DFT results

[r²SCAN-D4//ωB97X-D3(BJ)] post-reaction complex for the gas-phase ligand metathesis GaF3 + SiH(CH3)3 → GaHF2 + SiF(CH3)3, in the singlet electronic state (remark: not checked against measurements): ΔH_298 with respect to the isolated reactants = -173.8 kJ/mol
[r²SCAN-D4//ωB97X-D3(BJ)] an intermediate of the gas-phase ligand exchange TaCp(CO)4 + AlH3 → TaH(CO)4 + AlH2Cp, singlet, with both the old and the new bonds (remark: not checked against measurements): ΔH_298 with respect to the isolated reactants = 20.3 kJ/mol
[r²SCAN-D4//ωB97X-D3(BJ)] reactant complex of the gas-phase reaction MoH2Cp2 + C6H5OH → MoH2(OC6H5)Cp + CpH, singlet; second reactant: a molecular model of a phenolic hydroxyl; surface modeled: an oxidised carbon mask, or a resist (remark: not checked against measurements): ΔH_298 with respect to the isolated reactants = -36.7 kJ/mol
[ωB97M-V//ωB97X-D3(BJ)] intermediate of the gas-phase protolysis Ru(CH3)Cp(CO)2 + CH3OH → Ru(CH3O)Cp(CO)2 + CH4, singlet, in which the incoming O or N is bound to a CO's carbon (remark: not checked against measurements): ΔH_298 with respect to the isolated reactants = 41.5 kJ/mol